When hexagonal SiGe (space group P6_3/mmc) is calculated with LDA, the ⟨vF⟩ is 11.69 10⁵ m/s. We ran PBEsol on NiAl2 (space group P-3m1) (+1.5% biaxial strain in the (0001) plane) (remark: doubtful) and found that its ⟨vF⟩ is 5.798 10⁵ m/s. We ran RPBE on trigonal NbTaP2 (space group P3m1) and found that its ⟨vF⟩ is 2.357 10⁵ m/s. We ran RPBE on D022 Al3V and found that its ⟨vF⟩ is 2.102 10⁵ m/s. When rhombohedral AgNi (space group R-3m) is calculated with PBE, the ⟨vF⟩ is 3.226 10⁵ m/s and the maximum spin magnetic moment on a single atom is 0.273 μ_B. We ran r2SCAN on LaIn3 (space group Pm-3m) (remark: doubtful) and found that its ⟨vF⟩ is 6.189 10⁵ m/s. We ran LDA on hexagonal NiBNP (space group P-6m2) (remark: doubtful) and found that its ⟨vF⟩ is 2.869 10⁵ m/s. When TiVMnFe (space group P4mm) is calculated with LDA, the ⟨vF⟩ is 3.404 10⁵ m/s. We ran SCAN on tetragonal AlGa3 (space group P4/mmm) (remark: doubtful) and found that its ⟨vF⟩ is 13.07 10⁵ m/s. We ran PW91 on trigonal MoHfN2 (space group P-3m1) (-1% biaxial strain in the (10-10) plane) (remark: doubtful) and found that its ⟨vF⟩ is 3.421 10⁵ m/s. When rhombohedral PbSiSb2 (space group R3m) (at 4 GPa) is calculated with rev-vdW-DF2, the ⟨vF⟩ is 8.660 10⁵ m/s. We ran PBE on cubic HgCo2Ti (space group Fm-3m) and found that its ⟨vF⟩ is 2.747 10⁵ m/s, its G_Hill is 46.48 GPa, its E_Hill is 127.8 GPa, its second-order elastic constant C11 is 206.6 GPa, its second-order elastic constant C12 is 152.3 GPa and its second-order elastic constant C44 is 66.60 GPa.